Computed values

1. BaAg₂C₃S₂ (R3̄m): r²SCAN+rVV10 energy of formation -0.61 eV per atom
2. Zr₅OsC₃ (P4/mmm): r2SCAN energy of formation -0.82 eV per atom
3. Ta₃Co₃C (Fd3̄m): r2SCAN energy of formation -0.30 eV per atom
4. La₅Mg (P6̄2m): r2SCAN energy of formation -0.01 eV per atom